Calculations on PtRhCu6 (P4/mmm, No. 123) with MACE-MPA-0 (machine-learned potential) (remark: without LO-TO splitting) yield a highest optical phonon frequency at Γ of 223 1/cm.
With DFT (LDA), we obtain for BaScSb (P4/nmm, No. 129) a computed band gap E_g of 0.00 eV.
Calculations on Sr4MgAsP7 (Cm, No. 8) with PET-OMAD-S (machine-learned potential) yield a bulk modulus of 48 GPa.
With DFT-PBEsol, we obtain for RbAlSbH (R3m, No. 160) a computed minimum direct band gap of 1.808 eV.